tricalcium diantimonide (No. 164)
functional: r2SCAN+rVV10
energy above hull: 31 meV/atom
cohesive energy: 3.63 eV/atom
density: 3.62 g/cm³
formation energy with spin-orbit coupling: -1.187 eV/atom
experimental value: formation enthalpy -728 kJ/mol (La2O3 type (D5_2), 298 K)